Calculated properties

We ran RPBE on BaZn₂B₂ [I4/mmm, tetragonal] and found that its calculated bandgap energy is 0.00 eV.

When ordered Sc₀.₅In₀.₅N [R3̄m, rhombohedral] is calculated with DFT (LDA), the electron effective mass m* is 0.70 m0.

When YAlO3 [R-3c] is calculated with HSE06@PBE, the calculated smallest valence-to-conduction band gap at the same k-point is 7.079 eV.

We ran PBE+D3(BJ) on YNbSe4 [P-6m2] and found that its E_f is -0.90 eV/atom.

We ran GLLB-SC on wurtzite ZnSe [P63mc] (+3% biaxial strain in the (0001) plane, other dimensions held) and found that its electron effective mass m* is 0.11 m0. Experiment gives unstrained ZnSe (F-43m) an electron mass of 0.141 m_e (cyclotron mass at 117 meV photon energy, cyclotron resonance).

When AuCuSn₂ [P3̄m1, trigonal] (under biaxial strain of -1.5% in the (101̄0) plane) is calculated with DFT-PBEsol, the calculated bandgap energy is 0.00 eV.

We ran DFT-PBE on DyVB₄ [Pbam, orthorhombic] and found that its mean atomic volume is 10.0 Å^3/atom.

We ran DFT (r2SCAN) on ordered In₀.₅Al₀.₅As [P3̄m1, trigonal] (with the lattice vectors of GaAlAs₂) and found that its N(E) within ~0.2 eV of E_F is 0.235 states/eV per atom and its average Fermi velocity is 6.582 10⁵ m/s.

When ordered Ga₀.₅Al₁.₅O₃ [R3, rhombohedral] is calculated with MACE-MPA-0+D3(BJ) (machine-learned potential), the mean atomic volume is 8.9 Å^3/atom.

When LuPdIn [P6̄2m, hexagonal] (under biaxial strain of -2% in the (0001) plane) is calculated with DFT (r2SCAN), the mean atomic volume is 20.5 Å^3/atom.

When WNbS₃Te [P6̄m2, hexagonal] (uniaxial strain ∥ [112̄0]: -0.8%) is calculated with PBE+D3(BJ), the N(E) within ~0.4 eV of E_F is 0.390 states/eV per atom, the strain energy per atom is 0.651 meV/atom and the stress along the uniaxial loading direction (positive for tension) is -1.283 GPa.

We ran PBE+D3(BJ) on CdSnS₂ [R3m, rhombohedral] (uniaxial strain ∥ [11̄00]: -1.5%) and found that its lattice parameter along the a axis is 4.025 Å, its c-axis lattice parameter is 22.64 Å, its ρ is 4.581 g/cm³, its average nearest-neighbor distance ⟨d_NN⟩ is 2.537 Å, its distance from cadmium to the closest atom in its first coordination shell is 2.449 Å and its maximum distance from Cd to its first-shell neighbors is 2.451 Å.

When spinel cadmium indate [Fd3̄m, cubic] (under biaxial strain of -1% in the (110) plane) is calculated with CHGNet 0.3.0 (machine-learned potential), the strain energy per atom is 1.337 meV/atom and the direction-averaged in-plane stress σ_ip (positive for tension) is -1.472 GPa.

When GeSi₂N₄ [Imma, orthorhombic] (under biaxial strain of -0.8% in the (001) plane) is calculated with GFN1-xTB (tight binding), the strain energy per atom is 1.683 meV/atom and the direction-averaged in-plane stress σ_ip (positive for tension) is -3.608 GPa.

We ran DFT (r2SCAN) on ZrTi₃NbN₅ [I4mm, tetragonal] (under biaxial strain of +3% in the (001) plane) and found that its mean atomic volume is 10.8 Å^3/atom.

When CoNi₂B₃ [Cmcm, orthorhombic] is calculated with DFT (r2SCAN), the E_f is -0.26 eV/atom.